Crystal; Case; Functional; Remark; Core-level Hf 4f7/2 binding-energy shift (relative to the substrate's own line) [eV]; Initial-state part of the Hf 4f7/2 shift (relative to the substrate's own line) [eV]; Final-state (screening) part of the Hf 4f7/2 shift (relative to the substrate's own line) [eV]
hydroxylated m-HfO2(-111) slab with 2.3 singly coordinated and 2.3 bridge-bonded OH groups per nm² of surface; "surface Hf atom (bonded to 6 O, and to O of the adsorbate; 1.9 Å below the adsorbate-free surface's top heavy atom; one of 2 alike) beside intact adsorbed tricarbonyl(1,3-cyclohexadiene)ruthenium, at a coverage of 0.76/nm²"; r2SCAN ΔSCF on r2SCAN+rVV10 geometries; "its lab check passed, but had no case like this; less sure for a transition metal in a compound"; 0.21; 0.18; 0.03